When La₂Ag₂Au₃ (Cmcm) is calculated with r²SCAN, the Ag-site Vzz is -2.27 ×10²¹ V/m² and the η of the EFG at Ag is 0.81. When BaW₆O₁₈ (P6mm) is calculated with r²SCAN+U, the μ_0M_s is 0.019 T and the degree of spin polarisation at the Fermi energy is 7 %. When YCuSb (P6̄m2) is calculated with r²SCAN, the bulk modulus is 87 GPa. When CaLa₃O₄Se₃ (Amm2) is calculated with r²SCAN, the mean Bader basin volume V_Bader of Ca is 13.0 Å^3, the mean Bader basin volume V_Bader of La is 20.2 Å^3, the mean Bader basin volume V_Bader of O is 14.7 Å^3 and the mean Bader basin volume V_Bader of Se is 32.4 Å^3. We ran r²SCAN on CuTcO4 (Cmcm) and found that its density of states effective mass for electrons is 0.80 mₑ, its electron effective density of states (Nc) at 300 K is 1.8e+19 cm^-3, its energy separation to the next conduction band is 0.23 eV, its effective mass of a hole (m*h) is 1.7 mₑ, its density of states effective mass of holes is 2.0 mₑ and its NV (300 K) is 7.1e+19 cm^-3. When SrNdH₅ (I4₁md) is calculated with r²SCAN, the ΔHf is -0.65 eV per atom. We ran r²SCAN+rVV10 on CoSc₆Br₁₀ (P1̄) and found that its atomic volume is 26.0 Å³ per atom. When Sr₂YMoO₆ (C2/m) is calculated with r²SCAN+U, the Mo-site Vzz is 7.16 ×10²¹ V/m², the η of the EFG at Mo is 0.17, the Mo NQCC (absolute value) is 3.81 MHz and the highest-frequency Mo NQR line is 1.14 MHz. When C₁₆H₃₂CoN₂O₁₆P₄ (P1̄) is calculated with r²SCAN+rVV10, the closest H–O contact distance is 0.97 angstrom, the closest N–H contact distance is 1.03 angstrom, the closest H–C contact distance is 1.08 angstrom, the smallest carbon–carbon separation d_min is 1.39 angstrom, the closest P–O contact distance is 1.50 angstrom and the closest Co–O contact distance is 2.06 angstrom. We ran r²SCAN+rVV10 on C₁₃H₁₁CoNO₆ (P1̄) and found that its Co NQCC (absolute value) is 88.8 MHz and its highest-frequency Co NQR line is 18.9 MHz. When CaMg₈Zn₄ (I4/mmm) is calculated with r²SCAN, the energy width ΔE of the hyperbolic window is 0.00 eV and the avg. Im ε_inter for λ from 800 to 2500 nm is 61. We ran r²SCAN on BaMg₆Ge₂ (P4/mmm) and found that its number of electrons in occupied 5p states per Ba atom is 6.0, its normalized first moment of the occupied Ba 5p projected density of states about EF is -13.79 eV, its number of electrons in occupied 4s states per Ge atom is 1.7, its normalized first moment of the occupied Ge 4s projected density of states about EF is -8.30 eV, its number of electrons in occupied 4p states per Ge atom is 4.0 and its normalized first moment of the occupied Ge 4p projected density of states about EF is -2.28 eV. When Sr₆PaO₈ (Fm3̄m) is calculated with r²SCAN, the magnitude of ms(Pa) with SOC is 0.56 Bohr magnetons. We ran r²SCAN on LaZn3Si2 (C2/m) and found that its number of electrons in occupied 5d states per La atom is 2.6, its normalized first moment of the occupied La 5d projected density of states about EF is -3.08 eV, its number of electrons in occupied 4f states per La atom is 0.2, its normalized first moment of the occupied La 4f projected density of states about EF is -1.75 eV, its number of electrons in occupied 3d states per Zn atom is 9.9 and its normalized first moment of the occupied Zn 3d projected density of states about EF is -8.18 eV. When Rh₂Zn₃ (P4/m) is calculated with r²SCAN, the avg. Im ε_inter for λ from 800 to 2500 nm is 28. When Ba₂PaAmO₆ (R3̄m) is calculated with r²SCAN, the net magnetization is 0.00 Bohr magnetons per atom.